Calculated properties

bare α-quartz SiO$_2$(0001) with surface bonds closed into ≡Si–O–Si≡ bridges, one impact of a neutral 50 eV Ar atom, normal incidence, impact line 1.66 Å from a top O atom and 1.59 Å from another O atom 0.2 Å below the top, slab at 0 K | r²SCAN molecular dynamics (remark: not checked against measurements; a longer run might end differently; one trajectory, not a mean) | relaxed final depth of the retained Ar beneath the highest host atom (above = negative) 1.7 Å | distance from the Ar that stays to the nearest O atom (after relaxing) 2.63 Å | number of the slab's bonds left broken between the atoms that remain, after relaxing 0.00